Calculated properties

Crystal & Case & Functional & Atomic-sphere-projected spin magnetic moment of the molybdenum at 14.6 fs into the trajectory [Bohr magnetons] & Atomic-sphere-projected spin magnetic moment of the molybdenum at 27.32 fs into the trajectory [Bohr magnetons] & Atomic-sphere-projected spin magnetic moment of the molybdenum at 44.01 fs into the trajectory [Bohr magnetons] & Atomic-sphere-projected spin magnetic moment of the molybdenum at 62.56 fs into the trajectory [Bohr magnetons] & Atomic-sphere-projected spin magnetic moment of the molybdenum at 80.07 fs into the trajectory [Bohr magnetons] & Atomic-sphere-projected spin magnetic moment of the molybdenum at 104.26 fs into the trajectory [Bohr magnetons] \\
\hline
S-modified Mo(110) (4.8 S nm⁻² added to the bare surface) & recoil ejection of Mo from the surface, Mo given 7.765 eV along the outward surface normal, 10 Mo-Mo and 1 Mo-S bonds to the rest of the surface, Δz = 1.83 Å below the highest atom, 0.84 nm² cell, 0 K, single run & r²SCAN molecular dynamics & 0.00 & 1.60 & 2.66 & 3.45 & 3.76 & 4.09 \\